Computed values

formula  case  method  remark  isotropic ⁹¹Zr HFCC [MHz]
monoclinic zirconium dioxide  complex of a H interstitial and an O vacancy, charge -2, spin 1/2, on the O site with 4 Zr at a mean 2.21 Å, about C1 symmetry, nucleus: Zr with 6 O at 2.11 to 2.29 Å, with the most spin  PBEsol on HSE06 geometries  hardly checked against measurements for such a metal; much of the isotropic part may be the PAW potential's error; the isotropic part is numerically unsure by about 3 MHz; the orbital term is left out, and may be large; the isotropic part lacks core polarization  20.7